DFT results

When Ge1 O4 Ti1 (space group I4₁/a, No. 88) is calculated with PBEsol+DMFT, the calculated band gap is 3.96 eV. When Ca2 Se2 Sr1 Te1 (space group Cm, No. 8) is calculated with PET-OMat-S (machine-learned potential), the transverse speed of sound in a polycrystal is 2.524 km/s and the elastic Debye temperature is 267.4 K. We ran PBEsol on Br6 In2 Rb1 Y1 (space group R3, No. 146) (remark: without LO-TO splitting) and found that its highest zone-center phonon frequency is 180 cm⁻¹. When C1 Mo3 N1 Ta1 (space group Imm2, No. 44) is calculated with PBEsol, the resistivity at 300 K is 29.6 μΩ cm. When Hf2VNbN4 (space group P3m1) is calculated with MACE-MPA-0 (machine-learned potential), the lowest optical phonon at the zone centre (negative if imaginary) is 89.43 cm⁻¹. We ran HSE06 on Li2CdSn (space group F-43m) and found that its Poisson's ratio (Hill average) is 0.247. We ran HSE06 on Mg2 S3 Se1 Zn2 (space group P3m1, No. 156) and found that its formation energy is -1.24 eV per atom. We ran MVS on Hg1 In1 Se1 (space group P6̄m2, No. 187) (on the lattice of HgAlSe) and found that its density of states within about 0.2 eV of the Fermi level is 0.176 states/eV per atom. We ran r2SCAN on I6 In1 Na2 Sb1 (space group R3, No. 146) (remark: without LO-TO splitting) and found that its highest zone-center phonon frequency is 145 cm⁻¹. When AgCuCdSnS4 (space group I-4) is calculated with PBEsol, the lowest optical phonon at the zone centre (negative if imaginary) is 44.49 cm⁻¹, the mean lattice thermal conductivity at 300 K is 2.740 W/(m K), the lattice thermal conductivity across the c axis at 300 K is 2.921 W/(m K), the lattice thermal conductivity along the c axis at 300 K is 2.380 W/(m K) and the mean lattice thermal conductivity at 300 K with a single isotope of each element is 2.760 W/(m K). We ran r²SCAN+rVV10 on PbZrO3 (space group P21/m) (at 16 GPa) and found that its calculated smallest direct gap is 3.343 eV. We ran PBE0+SOC on Au2 Mg1 Si1 Te4 (space group I4̄, No. 82) and found that its volume is 30.3 Å³ per atom. We ran PBEsol on Bi1 La1 O6 Ti1 (space group P312, No. 149) (remark: without LO-TO splitting) and found that its highest zone-center phonon frequency is 630 cm⁻¹. We ran LDA on BeHg4Se5 (space group I-4) (-2% biaxial strain in the (001) plane) and found that its calculated band gap is 0.00 eV. When Au2 Pt1 Y1 (space group I4/mmm, No. 139) is calculated with PBEsol (remark: without LO-TO splitting), the highest zone-center phonon frequency is 183 cm⁻¹. When La1 Si2 Sr1 (space group Pmc2₁, No. 26) is calculated with PBEsol, the resistivity at 300 K is 102.3 μΩ cm.